With vdW-DF-cx, we obtain for the (110) surface of ScNiSn in F-43m (6.5 Å film) (remark: doubtful: it includes the strain energy of another functional's geometry) an E_surf of 1.59 J m-2.

Calculations on the (100) surface of Ag7Al in I4/mmm (10.1 Å film) with r²SCAN+SOC (remark: doubtful: it includes the strain energy of another functional's geometry) yield an E_surf of 1.08 J m-2.

Calculations on the (10-11) face of hexagonal tungsten dinitride in No. 181 (thickness t = 11.9 Å) with optB88-vdW (remark: doubtful: it includes the strain energy of another functional's geometry) yield an E_surf of 1.73 J m-2.

Calculations on the (10-10) surface of Zr3PdAu2Zn3 in P-62m (19.3 Å film) with optB88-vdW (remark: doubtful: it includes the strain energy of another functional's geometry) yield an E_surf of 1.91 J m-2.

Calculations on the (100) surface of LuFe4Ge2 in P42/mnm (3.5 Å film) with CHGNet 0.3.0 (machine-learned potential) yield an E_surf of 1.42 J m-2.

Calculations on the (100) face of tetragonal Ru3RhAl4 in No. 139 (thickness t = 4.2 Å) with GGA-PBEsol yield an E_surf of 2.64 J m-2.

Calculations on the (101) face of tetragonal Ti2Cr in No. 139 (thickness t = 8.7 Å) with DFT-LDA (remark: doubtful: it includes the strain energy of another functional's geometry) yield an E_surf of 2.70 J m-2.

Calculations on the (110) surface of CoNiCuAl3 in P4mm (6.1 Å film) with SOGGA (remark: doubtful: it includes the strain energy of another functional's geometry) yield an E_surf of 1.97 J m-2.

Calculations on the (10-10) face of hexagonal ZrPtSi in No. 186 (thickness t = 3.6 Å) with PET-MAD-S 1.6 (machine-learned potential) yield an E_surf of 2.14 J m-2.

With GGA-PBEsol, we obtain for the (010) face of monoclinic MgCdTe2 in No. 8 (thickness t = 11.4 Å) an E_surf of 0.32 J m-2.

Calculations on the (111) surface of PaO2 in Fm-3m (12.5 Å film) with MS-PBEl (remark: doubtful: it includes the strain energy of another functional's geometry) yield an E_surf of 0.88 J m-2.

With r²SCAN, we obtain for the (111) face of cubic Cs2CeI6 in No. 225 (thickness t = 13.6 Å) (remark: doubtful: it includes the strain energy of another functional's geometry) an E_surf of 0.05 J m-2.

With HSE, we obtain for the (110) face of cubic VMnAl2 in No. 216 (thickness t = 8.3 Å) (remark: doubtful: it includes the strain energy of another functional's geometry) an E_surf of -0.64 J m-2.

Calculations on the (010) face of orthorhombic CsAu2P in No. 63 (thickness t = 14.4 Å) with GAM (remark: doubtful: it includes the strain energy of another functional's geometry) yield an E_surf of 0.18 J m-2.

Calculations on the (001) surface of Ni8ZnSi2 in Immm (10.6 Å film) with r²SCAN yield an E_surf of 2.46 J m-2.

With revTPSS, we obtain for the (001) face of cubic PtSbAs in No. 198 (thickness t = 6.2 Å) (remark: doubtful: it includes the strain energy of another functional's geometry) an E_surf of 0.93 J m-2.

With PET-OMat-S (machine-learned potential), we obtain for the (110) face of tetragonal InSn in No. 141 (thickness t = 5.1 Å) an E_surf of 0.36 J m-2.

With r²SCAN, we obtain for the (101) face of tetragonal Mg5Pd4Ni in No. 123 (thickness t = 11.8 Å) an E_surf of 1.59 J m-2.

Calculations on the (101) face of tetragonal PtCuGa4 in No. 123 (thickness t = 6.7 Å) with WC (remark: doubtful: it includes the strain energy of another functional's geometry) yield an E_surf of 1.03 J m-2.

With r²SCAN, we obtain for the (110) face of tetragonal V4Mo5 in No. 139 (thickness t = 12.9 Å) an E_surf of 2.85 J m-2.

With HISS, we obtain for the (10-11) surface of CaMg3 in P63/mmc (7.9 Å film) (remark: doubtful: it includes the strain energy of another functional's geometry) an E_surf of 0.65 J m-2.

Calculations on the (100) surface of SrPdSb in I41md (4.5 Å film) with r²SCAN+SOC (remark: doubtful: it includes the strain energy of another functional's geometry) yield an E_surf of 0.84 J m-2.

Calculations on the (10-10) surface of LaAg3Zn2 in P63/mmc (7.9 Å film) with GGA-PBEsol (remark: doubtful: the cells may differ in a second way, such as a distortion that only some of them made, so their differences needn't come from the stated change) yield an E_surf of 1.14 J m-2.

Calculations on the (110) face of orthorhombic CoCuInBi in No. 26 (thickness t = 9.7 Å) with WC (remark: doubtful: it includes the strain energy of another functional's geometry) yield an E_surf of 1.09 J m-2.

With vdW-DF2, we obtain for the (110) surface of CrMn2Ga in P4/mmm (8.0 Å film) (remark: doubtful: it includes the strain energy of another functional's geometry) an E_surf of 1.88 J m-2.

With MACE-MPA-0 (machine-learned potential), we obtain for the (100) face of orthorhombic Ag3PSe4 in No. 31 (thickness t = 11.8 Å) an E_surf of 0.22 J m-2.

Calculations on the (100) face of orthorhombic TiRuSi in No. 62 (thickness t = 9.0 Å) with HSE (remark: doubtful: it includes the strain energy of another functional's geometry) yield an E_surf of 2.97 J m-2.

With EAM (force field), we obtain for the (10-10) face of trigonal ZrNiAuAl in No. 164 (thickness t = 7.4 Å) an E_surf of 1.48 J m-2.

Calculations on the (001) surface of ZnO in Pnma (13.0 Å film) with r²SCAN+D3(BJ) yield an E_surf of 0.85 J m-2.

Calculations on the (11-20) face of rhombohedral Mg3Hf2 in No. 166 (thickness t = 6.3 Å) with r²SCAN yield an E_surf of 1.34 J m-2.

With HISS, we obtain for the (10-10) face of hexagonal Sc3Pt2Sn3 in No. 189 (thickness t = 6.4 Å) (remark: doubtful: it includes the strain energy of another functional's geometry) an E_surf of 1.53 J m-2.

Calculations on the (110) surface of ZnBr2 in I-42d (8.2 Å film) with HSE yield an E_surf of 0.18 J m-2.